{"compound": "MgCd5Te6", "space_group": "R3, no. 146", "system": "manganese on the cadmium site (site 1 of 3), site fraction 1/10", "method": "DFT-r2SCAN", "net spin moment of the cell [μB]": 5, "largest spin moment on one atom [μB]": 4.534}
{"compound": "TiBi4(001)", "space_group": "C2/c, no. 15", "system": "thickness t = 6.8 Å", "method": "HISS", "remark": "doubtful: it includes the strain energy of another functional's geometry", "surface energy [J/m2]": 0.2}
{"compound": "LaIrGe", "space_group": "P213", "system": "(001) surface, 9.7 Å film", "method": "vdW-DF2", "work function [eV]": 3.3}
{"compound": "Zr6CI12", "space_group": "R-3, no. 148", "system": "neutral hydrogen interstitial, 38-atom cell, chemical potentials of the pure elements", "method": "WC", "remark": "doubtful: it includes the strain energy of another functional's geometry", "formation energy [eV]": 0.0}
{"compound": "VTlF2(11-20)", "space_group": "R-3m, no. 166", "system": "thickness t = 6.5 Å", "method": "r²SCAN+D3(BJ)-ATM", "computed band gap [eV]": 0.0}
{"compound": "Zr2NiCu(010)", "space_group": "P21/m, no. 11", "system": "thickness t = 4.1 Å", "method": "BLYP", "density of states within about 0.2 eV of the Fermi level [states/eV per atom]": 0.855}
{"compound": "MgZn2Te3", "space_group": "I-4m2, no. 119", "system": "neutral fluorine interstitial, 30-atom cell, chemical potentials of the pure elements", "method": "DFT-r2SCAN", "formation energy [eV]": -2.9}
{"compound": "tin monoarsenide (SnAs)", "system": "film, in (100) orientation,, roughly 8 Å in thickness, outermost Sn sites occupied by Ga", "method": "DFT-PBEsol", "computed band gap [eV]": 0.0}
{"compound": "KLaYMnO5", "space_group": "Imm2, no. 44", "method": "DFT-r2SCAN", "formation energy [eV/atom]": -2.9}
{"compound": "Tl2O2ClBr", "space_group": "Pmm2, no. 25", "system": "tellurium on the bromine site, site fraction 1/4", "method": "DFT (LDA)", "computed gap between filled and empty levels [eV]": 0.000}
{"compound": "La4AuBr5(010)", "space_group": "C2/m, no. 12", "system": "thickness t = 4.1 Å", "method": "DFT-HSE06", "remark": "doubtful: the gap is so narrow that the bands may be crossed or inverted", "computed band gap [eV]": 0.1}
{"compound": "thortveitite-type cobalt(II) pyroarsenate(110)", "system": "thickness t = 5.0 Å", "method": "DFT-HSE06", "electron affinity [eV]": 4.1}